Na2ZrCl6 (space group I4/m) by r²SCAN -> highest Gamma-point phonon wavenumber of the calculated cell 336.5 cm⁻¹
Bi$_{2}$TeSe$_{2}$ (space group C2/m) by DFT-LDA -> highest Gamma-point phonon wavenumber of the calculated cell 167.4 cm⁻¹
ZnSb$_{2}$S (space group R3m) by PET-MAD-S 1.6+D3(BJ) (machine-learned potential) -> highest Gamma-point phonon wavenumber of the calculated cell 340.6 cm⁻¹
K3BrCl2F6 (space group C2/m) by r²SCAN -> highest Gamma-point phonon wavenumber of the calculated cell 461.8 cm⁻¹, mixing energy relative to KClF$_{2}$ and KBrF$_{2}$ in the R$\bar{3}$m structure 0.545 meV/atom
Mg3Zn3S2Se2Te2 (space group P1) by r²SCAN -> highest Gamma-point phonon wavenumber of the calculated cell 350.9 cm⁻¹, mixing energy relative to Zn$_{3}$SSeTe and Mg$_{3}$SSeTe in the Cm structure 21.31 meV/atom
InB3N4 (space group P-43m) by r²SCAN -> highest Gamma-point phonon wavenumber of the calculated cell 1016 cm⁻¹, mixing energy relative to BN and InN in the F$\bar{4}$3m structure 743.3 meV/atom
SrMgTi2O6 (space group Fm-3m) by r²SCAN -> highest Gamma-point phonon wavenumber of the calculated cell 892.8 cm⁻¹
K$_{3}$Lu$_{3}$Se$_{4}$S$_{2}$ (space group C2/m) by HSE -> highest Gamma-point phonon wavenumber of the calculated cell 246.4 cm⁻¹, mixing energy relative to KLuSe$_{2}$ and KLuS$_{2}$ in the P$\bar{3}$m1 structure 4.374 meV/atom
Sb$_{3}$AsS$_{2}$Se$_{4}$ (space group Cm) by r²SCAN+D3(BJ) -> highest Gamma-point phonon wavenumber of the calculated cell 244.7 cm⁻¹
Ga$_{3}$AlP$_{4}$ (space group I$\bar{4}$2m) by GGA-PBEsol -> highest Gamma-point phonon wavenumber of the calculated cell 438.5 cm⁻¹
gamma-H$_{4}$NBr by HSE06+D3 -> highest Gamma-point phonon wavenumber of the calculated cell 3298 cm⁻¹
In$_{2}$Al$_{2}$N$_{3}$As (space group Cm) by PET-OMat-S (machine-learned potential) -> highest Gamma-point phonon wavenumber of the calculated cell 609.7 cm⁻¹